DFT results

With LAK on r2SCAN geometries, we obtain for an In atom (bonded to 4 O; to 5 O without the defect; 2.06 Å from the defect) at an O vacancy (charge +2; the missing O was bonded to 1 In and 2 Ga; nearest metals In at 2.1 Å, Ga at 2.6 Å, Ga at 2.6 Å, In at 3.3 Å and Zn at 3.4 Å) in amorphous InGaZnO4 with a low mass density of 5.53 g cm⁻³ (remark: such values missed their lab check, which had only other elements; a learned potential made the glass; the sign means little, as η is near 1) a ¹¹⁵In quadrupole coupling C_Q (eQV_zz/h) of -415 MHz.
Calculations on the reaction SnH2* → SnH* + H* (decomposition of an adsorbed fragment; the group's H moves to a surface Si atom that is bonded to its site) bridging neighbouring atoms of two dimers in one row (Si and Si) on (001)-(2×1) surface of Si, clean away from the reaction site (2.36 nm² supercell) with r2SCAN+rVV10 (remark: a state with two lone dangling bonds may have a lower, spin-polarized form) yield a formed H-Si bond length in the final state (FS) of 1.50 Å.
With DD-r2SCAN, we obtain for a vacancy–As defect pair (Va_O–As_Si) in alpha-quartz SiO2 (#154) (M_tot = 0 μ_B at q = +1, M_tot = 1 μ_B at q = 0, metastable state at q = 0) (remark: one vibration describes it poorly; from an extrapolated curve; such values missed their lab check) a S_HR in charge state 0, from the geometry of charge state +1 of 230.
Calculations on the reaction HfCp(NMe2)3 → Hf(C5H5)(NMe2)2* + NMe2* (HfCp(NMe2)3 = (cyclopentadienyl)tris(dimethylamido)hafnium) at a full inhibitor layer of iodoethane (bound by EtI → C2H4* + I* + ½ H2; 2.5 per nm²) on clean (0001) surface of ruthenium (in-plane cell area 1.57 nm², pressure of the gas 10 Pa) with transition-state theory on optB88-vdW//r2SCAN+rVV10 (remark: not checked against measurements; from a constrained structure, not a true saddle; the final products' energy is unknown; the inhibitors move aside, over an unknown barrier; with estimated vibrations) yield a log10 of the site-normalized net reaction rate in s⁻¹ at 150 °C, with competing channels neglected of -25.1, a log10 of the site-normalized net reaction rate in s⁻¹ at 250 °C, with competing channels neglected of -21.6 and a log10 of the site-normalized net reaction rate in s⁻¹ at 350 °C, with competing channels neglected of -19.3.
With HSE06 ΔSCF on r2SCAN+rVV10 geometries, we obtain for a surface Hf atom (bonded to 6 O, and to C of the adsorbate; 0.8 Å below the adsorbate-free surface's top heavy atom) beside intact adsorbed InMe3 on pristine (-111) facet of m-HfO2 (coverage 0.76 × 10¹⁴ cm⁻²) (remark: its lab check passed, but had no case like this; its calibration, in a metal, may not carry over; less sure for a transition metal in a compound) a BE(Hf 4f7/2) relative to E_vac of the surface prior to adsorption (single-line experimental calibration) of 21.61 eV.
With RPBE, we obtain for Ta cluster with 5 atoms on Mo(110) (unreacted adsorbed state) (remark: the same calculation in r2SCAN+rVV10 missed its lab check) an energy of the heaped or upright form less the flat-lying form of 1.36 eV.